DFT results

Compound & Space group & Case & Functional & Result \\
\hline
Zr$_2$Ti$_2$CN$_3$ & R3m & (11$\bar{2}$0) surface plane, slab thickness = 6.3 Å & PBEsol & avg. NN distance r$_{NN}$ 2.032 Å; distance between the top and bottom atomic planes of the slab 4.710 Å; minimum interatomic distance 1.938 Å \\
Rb2PbO3 & Pnma & (110) surface, 7.9 Å film & HSE06 & avg. NN distance r$_{NN}$ 2.279 Å; distance between the top and bottom atomic planes of the slab 8.052 Å; minimum interatomic distance 2.004 Å \\
La$_4$Br$_5$Cl & C2/m & (010) surface plane, slab thickness = 8.0 Å & r²SCAN & avg. NN distance r$_{NN}$ 2.908 Å; distance between the top and bottom atomic planes of the slab 6.500 Å; minimum interatomic distance 2.739 Å \\
SrPt2Si & P6222 & (11-20) surface, 10.3 Å film & r²SCAN & avg. NN distance r$_{NN}$ 2.498 Å; distance between the top and bottom atomic planes of the slab 9.513 Å; minimum interatomic distance 2.257 Å \\
Ir-Co compound Ir$_4$Co$_5$ & I4/mmm & (110) surface plane, slab thickness = 11.0 Å & r²SCAN & avg. NN distance r$_{NN}$ 2.536 Å; distance between the top and bottom atomic planes of the slab 9.217 Å; minimum interatomic distance 2.469 Å \\
KTlO$_2$ (potassium thallium oxide) & R$\bar{3}$m & (11$\bar{2}$0) surface plane, slab thickness = 3.4 Å & HSE06 & avg. NN distance r$_{NN}$ 2.186 Å; distance between the top and bottom atomic planes of the slab 2.193 Å; minimum interatomic distance 2.036 Å \\
Zr-Cu-Sn compound ZrCuSn & P6$_3$mc & (11$\bar{2}$0) surface plane, slab thickness = 6.6 Å & r²SCAN & avg. NN distance r$_{NN}$ 2.685 Å; distance between the top and bottom atomic planes of the slab 4.799 Å; minimum interatomic distance 2.620 Å \\
Rh4Co & R-3m & (11-20) surface, 7.9 Å film & r²SCAN & avg. NN distance r$_{NN}$ 2.511 Å; distance between the top and bottom atomic planes of the slab 6.488 Å; minimum interatomic distance 2.366 Å \\
Rh-Pt compound RhPt$_4$ & I4/m & (110) surface plane, slab thickness = 4.4 Å & r²SCAN & avg. NN distance r$_{NN}$ 2.657 Å; distance between the top and bottom atomic planes of the slab 3.143 Å; minimum interatomic distance 2.638 Å \\
TiPo & P63/mmc & (10-10) surface, 12.9 Å film & r²SCAN & avg. NN distance r$_{NN}$ 2.888 Å; distance between the top and bottom atomic planes of the slab 13.10 Å; minimum interatomic distance 2.874 Å \\
In$_2$GaP$_2$As & P$\bar{3}$m1 & (10$\bar{1}$0) surface plane, slab thickness = 9.9 Å & r²SCAN & avg. NN distance r$_{NN}$ 2.513 Å; distance between the top and bottom atomic planes of the slab 10.79 Å; minimum interatomic distance 2.214 Å \\
Ti-Nb compound TiNb$_4$ & C2/m & (100) surface plane, slab thickness = 6.7 Å & r²SCAN & avg. NN distance r$_{NN}$ 2.729 Å; distance between the top and bottom atomic planes of the slab 5.059 Å; minimum interatomic distance 2.721 Å \\
CaMgCu$_2$P$_2$ (calcium magnesium copper phosphide) & P$\bar{3}$m1 & (11$\bar{2}$0) surface plane, slab thickness = 5.9 Å & r²SCAN & avg. NN distance r$_{NN}$ 2.468 Å; distance between the top and bottom atomic planes of the slab 4.249 Å; minimum interatomic distance 2.318 Å \\
β-MoB & Cmcm & (100) surface, 6.3 Å film & r²SCAN & avg. NN distance r$_{NN}$ 2.027 Å; distance between the top and bottom atomic planes of the slab 4.670 Å; minimum interatomic distance 1.779 Å \\
Cr3Si4 & I4/mmm & (110) surface, 8.5 Å film & r²SCAN & avg. NN distance r$_{NN}$ 2.400 Å; distance between the top and bottom atomic planes of the slab 6.662 Å; minimum interatomic distance 2.357 Å \\
ScCuSSe & C2/m & (100) surface plane, slab thickness = 6.2 Å & HSE06 & avg. NN distance r$_{NN}$ 2.374 Å; distance between the top and bottom atomic planes of the slab 3.958 Å; minimum interatomic distance 2.235 Å \\
Sc-Zr-In compound ScZr$_2$In$_3$ & Cmmm & (010) surface plane, slab thickness = 13.3 Å & r²SCAN & avg. NN distance r$_{NN}$ 3.108 Å; distance between the top and bottom atomic planes of the slab 11.41 Å; minimum interatomic distance 3.079 Å \\
Ni-Ti compound NiTi & Pnma & (010) surface plane, slab thickness = 8.1 Å & r²SCAN & avg. NN distance r$_{NN}$ 2.405 Å; distance between the top and bottom atomic planes of the slab 5.983 Å; minimum interatomic distance 2.365 Å \\
La3IrNi2Sn3 & P-62m & (10-10) surface, 19.2 Å film & r²SCAN & avg. NN distance r$_{NN}$ 2.829 Å; distance between the top and bottom atomic planes of the slab 17.96 Å; minimum interatomic distance 2.628 Å \\
LaAlGe$_2$ (lanthanum aluminum germanide) & - & film with its surfaces parallel to the (001) planes, ~7 Å thick, indexed on the ordered crystal's axes, outermost Al replaced by Sn & PBEsol & avg. NN distance r$_{NN}$ 2.678 Å; thickness between the outermost atoms 6.357 Å; distance from a substituent to the closest unsubstituted atom of the slab 2.659 Å \\
Zr-Ti-In compound ZrTi$_2$In$_5$ & I4/mmm & (100) surface plane, slab thickness = 8.5 Å & r²SCAN & avg. NN distance r$_{NN}$ 2.926 Å; distance between the top and bottom atomic planes of the slab 6.938 Å; minimum interatomic distance 2.780 Å \\
Ag-Cu-Al compound Ag$_2$Cu$_3$Al$_8$ & Cmmm & (110) surface plane, slab thickness = 13.7 Å & r²SCAN & avg. NN distance r$_{NN}$ 2.490 Å; distance between the top and bottom atomic planes of the slab 11.89 Å; minimum interatomic distance 2.432 Å \\
Ni5Al & - & (010) film, about 11 Å thick ({110} on the underlying cubic axes), with Pt for the outermost Ni & PBEsol & avg. NN distance r$_{NN}$ 2.437 Å; thickness between the outermost atoms 10.30 Å; distance from a substituent to the closest unsubstituted atom of the slab 2.496 Å \\
TeSO$_4$ & Ima2 & (100) surface plane, slab thickness = 9.9 Å & HSE06 & avg. NN distance r$_{NN}$ 1.639 Å; distance between the top and bottom atomic planes of the slab 8.513 Å; minimum interatomic distance 1.450 Å \\